Computed values

Compound  Symmetry  Theory  Result
Ti4MoC5  R-3m  r2SCAN meta-GGA  field gradient Vzz (Mo) -5.16 ×10²¹ V/m²; field gradient's asymmetry (Mo) 0.00; quadrupole coupling size (Mo) 2.74 MHz; highest NQR line (Mo) 0.823 MHz
Au₄InSb  Cm  r2SCAN meta-GGA  field gradient Vzz (In) 6.95 ×10²¹ V/m²; field gradient's asymmetry (In) 0.66; quadrupole coupling size (In) 130 MHz; highest NQR line (In) 20.8 MHz; field gradient Vzz (Sb) -8.62 ×10²¹ V/m²; field gradient's asymmetry (Sb) 0.68
cobalt monogermanide (CoGe)  P6/mmm  r2SCAN meta-GGA  field gradient Vzz (Co) -4.07 ×10²¹ V/m²; field gradient's asymmetry (Co) 0.84; quadrupole coupling size (Co) 41.3 MHz; highest NQR line (Co) 8.19 MHz
Li2BeBr4  I-42m  r²SCAN+rVV10  field gradient Vzz (Li) 0.008 ×10²¹ V/m²; field gradient's asymmetry (Li) 0.00; quadrupole coupling size (Li) 0.0074 MHz; highest NQR line (Li) 0.0037 MHz; field gradient Vzz (Be) 0.024 ×10²¹ V/m²; field gradient's asymmetry (Be) 0.00
CsBaCo2Br8  P-1  r²SCAN+U+rVV10  field gradient Vzz (Cs) -5.37 ×10²¹ V/m²; field gradient's asymmetry (Cs) 0.63; quadrupole coupling size (Cs) 0.446 MHz; highest NQR line (Cs) 0.092 MHz; field gradient Vzz (Ba) 3.75 ×10²¹ V/m²; field gradient's asymmetry (Ba) 0.42
K(HF)(H₂PO₄)  P2₁/c  r2SCAN meta-GGA  field gradient Vzz (F) 15.1 ×10²¹ V/m²; field gradient's asymmetry (F) 0.08
Cs₂TlVI₆  C2/m  r²SCAN+U+rVV10  field gradient Vzz (V) 7.02 ×10²¹ V/m²; field gradient's asymmetry (V) 0.00; quadrupole coupling size (V) 8.83 MHz; highest NQR line (V) 1.89 MHz
Y₃RhIr₂In₃  P6̄2m  r2SCAN meta-GGA  field gradient Vzz (Y) -3.28 ×10²¹ V/m²; field gradient's asymmetry (Y) 0.84; field gradient Vzz (Rh) 5.53 ×10²¹ V/m²; field gradient's asymmetry (Rh) 0.00; field gradient Vzz (In) -2.85 ×10²¹ V/m²; field gradient's asymmetry (In) 0.53